When a cubic CdIn2S4(311) slab is calculated with r2SCAN, the surface energy per unit area is 0.54 J/m^2. We ran r2SCAN on a TbTh3(221) slab (Pm-3m) and found that its surface energy per unit area is 1.14 J/m^2. We ran r2SCAN on an YTh3N(211) slab (Pm-3m) and found that its surface energy per unit area is 1.21 J/m^2. When a TiP2(011) slab (Pnma) is calculated with r2SCAN, the surface energy per unit area is 1.20 J/m^2.